{"formula": "coherently strained W on Ir(111)", "xc": "DFT (PBEsol)", "remark": "the same calculation in r2SCAN+rVV10 missed its lab check on wetting", "energy per atom to add monolayer 1 from the unstrained bulk metal (negative if it wets) [eV]": 0.16, "energy per atom to add monolayer 2 from the unstrained bulk metal [eV]": 0.36, "energy per atom to add monolayer 3 from the unstrained bulk metal [eV]": 0.47, "change in surface energy from the first monolayer, against the bulk metal [J/m²]": 0.40, "binding energy per atom of the first monolayer against free atoms (positive if bound) [eV]": 8.99, "energy per atom to bury the first monolayer under the substrate's top layer [eV]": -0.95}